crystal & system & theory & remark & newly formed Mo-O bond length in the product [angstrom] \\
\hline
amorphous TiO$_2$ with 4.1×10¹⁴ OH/cm² & reaction O-H* + MoCp2H2 → O-MoH(C5H5)2* + H2 (MoCp2H2 = bis(cyclopentadienyl)dihydridomolybdenum), 1.46 nm² cell & r2SCAN+rVV10 & one patch of a glass that a learned potential made & 2.25 \\
TiN(111) ending in a complete oxygen layer at the would-be nitrogen sites, with every third O atom bonded to H & reaction O-H* + MoO2Br2 → O-MoO2Br* + HBr, 0.93 nm² cell & r2SCAN+rVV10 & a structure isn't fully relaxed & 1.91 \\
amorphous SiO$_2$ with 4.1×10¹⁴ OH/cm² & reaction O-H* + Mo(NMe2)4 → O-Mo(NMe2)3* + HNMe2 (Mo(NMe2)4 = tetrakis(dimethylamido)molybdenum), 1.45 nm² cell & r2SCAN+rVV10 & one patch of a glass that a learned potential made; the slab has a lower form & 1.97 \\